Simulation summary

RPBE//rev-vdW-DF2 gives cyclo[C(CH$_{2}$CH$_{3}$)CH$_{2}$CH$_{2}$CH$_{2}$CH]* → cyclo[C(CH$_{2}$CH$_{3}$)CH$_{2}$CH$_{2}$CHCH]* + H* on the Al-terminated (100) surface of RuAl an energy of the activated complex relative to the reactant in the gas phase of 1.11 eV.

r2SCAN+rVV10 gives the reaction O-H* + Hf(MeCp)2Me2 → O-Hf(MeCp)2Me* + CH4 (Hf(MeCp)2Me2 = dimethylbis(methylcyclopentadienyl)hafnium) at a full inhibitor layer of butanethiol (bound by BuSH + OH* → C4H9S* + H2O; 3.3 per nm²), less one molecule per cell, on amorphous HfO$_{2}$ film surface with an areal OH density of 6.7/nm² (1.19 nm² cell) (remark: one patch of a glass that a learned potential made) a q$_{Bader}$ of the reacting O atom at the transition state of -1.31 e, a q$_{Bader}$ of the reacting H atom at the transition state of 0.51 e, a q$_{Bader}$ of the reacting Hf atom at the transition state of 2.22 e and a q$_{Bader}$ of the reacting C atom at the transition state of -0.45 e.

DFT (r2SCAN) gives O at the As position in aluminium arsenide (charge +1) (remark: such values missed their lab check) a ΔE$_{B}$(As 3d) relative to the perfect crystal (initial state, mean of 3 atoms 3.5 Å from the defect centre) of 0.23 eV, a ΔE$_{B}$(As 3d) relative to the perfect crystal (initial state, mean of 6 atoms 3.9 Å from the defect centre) of 0.36 eV and a ΔE$_{B}$(As 3d) relative to the perfect crystal (initial state, mean of 3 atoms 4.6 Å from the defect centre) of 0.52 eV.

HSE06 on r2SCAN geometries predicts that an O atom (neighbours Ga at 1.81 Å (which has 4 O), In at 2.06 Å (6 O), In at 2.30 Å (6 O); 2.9 Å from the defect) at an O vacancy (charge 0; the missing O was bonded to 1 In and 2 Ga; nearest metals Ga at 1.6 Å, In at 2.2 Å, Ga at 3.1 Å, Ga at 3.7 Å and In at 3.8 Å) in amorphous In-Ga-O with In:Ga = 1:1 (remark: such values missed their lab check; a learned potential made the glass) has a ¹⁷O QCC (C_Q) of 6.02 MHz and a quadrupolar asymmetry parameter η$_{Q}$ of 0.58.